DFT results

WSeTe (P-3m1)
functional: rev-vdW-DF2
computed widest gap near the Fermi level: 0.622 eV
computed gap between filled and empty levels: 0.622 eV

BrH2LiO (Cmcm)
functional: B3LYP
computed widest gap near the Fermi level: 6.259 eV
computed gap between filled and empty levels: 6.259 eV